{"compound": "amorphous In-Ga-Zn oxide (In:Ga:Zn = 1:1:4)", "system": "O atom (neighbours Zn at 1.95 Å (which has 4 O), Zn at 2.04 Å (3 O), Zn at 2.05 Å (4 O), In at 2.14 Å (5 O); 2.53 Å from the defect) at an O vacancy holding one H (charge +1; as H on metal; the missing O was bonded to 1 In and 3 Zn; nearest metals Zn at 1.8 Å, Zn at 1.8 Å, Zn at 2.0 Å, In at 2.4 Å and Ga at 3.6 Å)", "method": "r2SCAN ΔSCF", "remark": "not checked against measurements; a learned potential made the glass; without the cell's charged background, about 0.2 eV higher per unit of positive charge", "O 1s core-level binding energy shift relative to the O average in the defect-free film [eV]": 0.29}
{"compound": "a-InGaZnO (In:Ga:Zn = 1:2:1)", "system": "O atom (of a hydroxyl; neighbours Ga at 1.87 Å (which has 4 O), Ga at 1.89 Å (5 O); H at 1.016 Å; 1.02 Å from the defect) at interstitial H (charge +1; as a hydroxyl; nearest metals Ga at 2.3 Å, Ga at 2.6 Å, In at 2.7 Å, Ga at 2.8 Å and In at 3.0 Å)", "method": "HSE06 ΔSCF on r2SCAN geometries", "remark": "a learned potential made the glass; without the cell's charged background, about 0.2 eV higher per unit of positive charge", "O 1s core-level binding energy shift relative to the O average in the defect-free film [eV]": 1.30}
{"compound": "monoclinic HfO2", "space_group": "#14", "system": "yttrium dopant on a hafnium site paired with a tungsten dopant on a hafnium site (Y_Hf–W_Hf), charge +1, atom: O with 1 W at 1.86 Å, 1 Hf at 2.20 Å and 1 Y at 2.37 Å, 1.9 Å from the defect", "method": "PBEsol ΔSCF on r2SCAN geometries", "remark": "such values missed their lab check", "ΔEB(O 1s) relative to the same site in the perfect lattice [eV]": 0.78, "O 1s XPS chemical shift vs. the mean of all oxygen sites in the defect-free crystal [eV]": 0.55}
{"compound": "amorphous ZrO2/amorphous Al2O3 heterostructure", "system": "O atom (bonded to 3 Zr at 1.99 to 2.64 Å; 1.6 Å from the defect's centre; 3.4 Å into the amorphous ZrO2 from the interface) at an O vacancy (charge +2; 4.2 Å into the amorphous ZrO2 from the interface) in a stack", "method": "HSE06 ΔSCF", "remark": "atoms' shifts narrowly missed their lab check; one small model of the interface; includes a wider rearrangement of the stack; atoms move off their sites", "ΔBE (O 1s, same atom, with defect minus without) [eV]": 0.13}
{"compound": "SiO2/4H-SiC stack with (0001) and (000-1) interfaces (model 4)", "system": "added O atom (bonded to 1 H at 0.96 Å and 1 C at 1.40 Å with an angle of 110°; 0.5 Å into the amorphous SiO2 from the interface at the Si face (0001) of 4H-SiC) at a regular C-C bond with added O (charge 0; 0.5 Å into the 4H-SiC from the interface at the Si face (0001) of 4H-SiC) in a stack", "method": "PBEsol ΔSCF on HSE06 geometries", "remark": "atoms' shifts narrowly missed their lab check; one small model of the interface; a bond of the stack has broken; the named bond stays whole, and another breaks", "O 1s XPS peak shift toward higher binding energy from the average position inside the amorphous SiO2 before the defect is introduced [eV]": -0.42, "initial-state contribution to the O 1s core-level shift relative to the mean line position inside defect-free amorphous SiO2 [eV]": 0.03, "O 1s binding energy shift arising from final-state effects, relative to the average line inside the amorphous SiO2 in the absence of the defect [eV]": -0.45}
{"compound": "(101) surface of α-cristobalite SiO2 with a single-silanol density of 4.9 nm⁻²", "system": "O atom (in C4H10InO3; bonded to O and In; accepting an H bond from O) of the adsorbed product of the step O-InEt2* + O3 → O-InEt(OOOEt)* (earlier: InEt3 binds at O-H and loses Et as C2H6), coverage = 0.61/nm2", "method": "PBEsol ΔSCF on r2SCAN+rVV10 geometries", "remark": "not checked against measurements; the product may have lower forms", "O 1s core-level shift with respect to O bound to another O in gaseous O3 [eV]": -3.94}
{"compound": "gallium zinc oxide (amorphous, 1 Ga per 5 Zn)", "system": "O atom (of a hydroxyl; neighbours Zn at 2.00 Å (which has 4 O), Zn at 2.00 Å (4 O), Zn at 2.20 Å (3 O); H at 0.994 Å; 0.99 Å from the defect) at interstitial H (charge -1; as a hydroxyl; nearest metals Zn at 2.3 Å, Zn at 2.3 Å, Zn at 2.4 Å, Zn at 2.6 Å and Zn at 2.9 Å)", "method": "r2SCAN ΔSCF", "remark": "a learned potential made the glass; it may ionize in a larger cell; metals trap two of the electrons, and in HSE06 such forms are almost never as stable as charge +1; includes a lasting rearrangement of the glass; without the cell's charged background, about 0.2 eV higher per unit of positive charge", "O 1s core-level binding energy shift relative to the O average in the defect-free film [eV]": 1.05}
{"compound": "indium zinc oxide (amorphous, 1 In per 5 Zn)", "system": "O atom (neighbours Zn at 1.96 Å (which has 4 O), Zn at 1.96 Å (4 O), Zn at 2.00 Å (4 O), Zn at 2.08 Å (5 O)), melt-quench model no. 5, without defects", "method": "r2SCAN ΔSCF", "remark": "not checked against measurements; a learned potential made the glass", "O 1s core-level binding energy shift relative to the O average in the defect-free film [eV]": -0.12}